Calculated properties

monoclinic strontium calcium cobalt sulfide (Sr2CaCoS6) in P21/c, spin polarization neglected by DFT-r2SCAN (remark: doubtful) -> energy relative to the ferromagnetic start 98.68 meV per Co atom
Co4Si in I4/m, spins alternating (001) planes by PBEsol+SOC (remark: doubtful: it includes the strain energy of another functional's geometry) -> energy relative to the ferromagnetic start -11.19 meV per Co atom
La3CoInS7 in P63, no spin by DFT-r2SCAN (remark: doubtful: it includes the strain energy of another functional's geometry) -> energy relative to the ferromagnetic start 301.3 meV per Co atom
orthorhombic Ta-Co compound TaCo5 in Cmmm, spin polarization neglected by DFT-r2SCAN (remark: doubtful: it includes the strain energy of another functional's geometry) -> energy relative to the ferromagnetic start 214.2 meV per Co atom
monoclinic Co-Pt compound Co2Pt in C2/m, spin polarization neglected by DFT-r2SCAN (remark: doubtful: it includes the strain energy of another functional's geometry) -> energy relative to the ferromagnetic start 590.7 meV per Co atom
tetragonal W-Co-Pt compound WCoPt2 in I4/mmm, ferromagnetic (110) planes stacked antiferromagnetically by DFT-r2SCAN (remark: doubtful: it includes the strain energy of another functional's geometry) -> energy relative to the ferromagnetic start -20.20 meV per Co atom
CoAgAu5 in R3m, spins alternating (0001) planes by DFT-PBEsol (remark: doubtful) -> energy relative to the ferromagnetic start 42.77 meV per Co atom
PbCoS2 in P4/nmm, no spin by AM05 (remark: doubtful: it includes the strain energy of another functional's geometry) -> energy relative to the ferromagnetic start -0.19 meV per Co atom